Calculated properties

PBE predicts that RuCo3 [R-3m, No. 166] (under biaxial strain of -1% in the (0001) plane) has a net magnetic moment μ of 1.0 Bohr magnetons per atom.
PET-OMAD-S (machine-learned potential) predicts that SnSi11 [Cm, No. 8] (remark: without LO-TO splitting) has a top zone-centre optical mode of 495 cm-1.
PBEsol gives Fe2Cu2InAl [P-6m2] a net magnetic moment μ of 0.8 Bohr magnetons per atom.
PBE+U predicts that Ba2SrV2O7 [I4/mmm, No. 139] has a unit-cell parameter a of 4.032 angstrom and a c lattice constant of 20.77 angstrom.